Calculated properties

Compound, Space group, Theory, Result
monoclinic Ca5 S2 Se4 Sr1, C2/m, PBEsol, volume per atom 25.0 Å^3/atom
Hf2SnPtS8, C2/m, MACE-MPA-0 (machine-learned potential), Hill-averaged shear modulus GH 23.11 GPa; E_Hill 59.03 GPa; Poisson's ratio (Voigt–Reuss–Hill average) 0.277; longitudinal acoustic velocity (polycrystalline average) 3.643 km s⁻¹; polycrystalline transverse sound velocity 2.023 km s⁻¹; Debye characteristic temperature from elastic data 236.8 K